First-principles data

According to r2SCAN meta-GGA, Ca3Au7Sn3 (space group P63/m) has a nearest neighbours (Au–Sn) of 2.76 Å and a nearest neighbours (Ca–Au) of 2.95 Å. At the r2SCAN meta-GGA level, Sc4Zr2Sn3N3 (space group C2/c, monoclinic) shows a nearest neighbours (Sc–N) of 2.23 Å, a nearest neighbours (Zr–N) of 2.24 Å and a nearest neighbours (Sc–Sn) of 3.08 Å.